β-Ga2O3, sulfur–chlorine defect pair (S_O–Cl_O); DFT-HSE06 (remark: Cl_O–S_O(+5) may not be converged); net spin moment (charge +5): 0 μB
Si, tin–platinum defect pair (Sn_Si–Pt_Si); DFT-HSE06 (remark: another spin is within 0.1 eV); net spin moment (charge 0): 0 μB